[PBE0-D3(BJ)] gaseous IrBr2 (remark: spin-orbit coupling is treated only roughly): d(Ir-Br), centre to ligand = 2.308 Å, IAO partial charge of the central Ir atom = 0.59 e, atoms-in-molecules (AIM) charge of the central Ir atom = 0.60 e